{"formula": "Co5O8", "sg": "F-43m", "xc": "DFT (r2SCAN)", "heat of formation [eV/atom]": -1.2}
{"formula": "ScIrCoSn", "sg": "F-43m", "xc": "hybrid DFT (HSE06)", "remark": "doubtful: it includes the strain energy of another functional's geometry", "heat of formation [eV/atom]": -0.8}
{"formula": "Hg2Zn5O7", "sg": "I-4m2", "xc": "MACE-MPA-0+D3(BJ) (machine-learned potential)", "heat of formation [eV/atom]": -1.2}
{"formula": "HfPt2S6", "sg": "P-31m", "xc": "r²SCAN+D3(BJ)", "heat of formation [eV/atom]": -0.9}